Computed values

Sc2TaB6 (P6/mmm), (30-32) surface; r²SCAN+rVV10; surface energy 3.42 J/m²
CoNi3Ge4 (Pm, monoclinic), (102) face, no spin; DFT (PBEsol); surface energy 1.78 J/m²
KGe3As3 (Pnma), (001) surface; DFT (r2SCAN); surface energy 0.27 J/m²
Pt5Se8 (F-43m), (100) surface; DFT (r2SCAN); surface energy 0.52 J/m²